DFT results

(010) β-Ga$_{2}$O$_{3}$ hydroxylated to 5.8 bridging and 5.8 terminal OH/nm², surface O atom (bonded to 2 Ga, and to Zr of the adsorbate; 1.6 Å below the adsorbate-free surface's top heavy atom) beside the adsorbed product of the step O-H* + Zr(NMe2)4 → O-Zr(NMe2)3* + HNMe2, adsorption density 0.73 nm⁻² / r2SCAN+rVV10 (remark: the product may have lower forms) / shortest bond length O-Ga: 1.82 Å / longest bond length O-Ga: 1.97 Å / bond length O-Zr (to the adsorbate): 2.18 Å